Computed values

## chlorine-covered germanium (001) 2×1 surface, reaction Ge2H6(g) + Cl* → GeH3* + GeH3Cl(g) (exchange with a surface group; the two bonds swap partners) at a surface Ge atom, slab model with a 2.56 nm² lateral cell
r2SCAN+rVV10 results
remark: the saddle covers only a later part of the step
d(Ge–Ge) at the TS (bond formed): 2.91 Å
transition-state interatomic distance of the Ge–Cl bond made in the reaction: 2.51 Å
R(Ge-Ge) in the transition-state geometry, bond broken: 2.69 Å
TS bond length of the Ge–Cl bond that is cleaved: 3.57 Å
lower bound on the TS imaginary frequency: 200 cm-1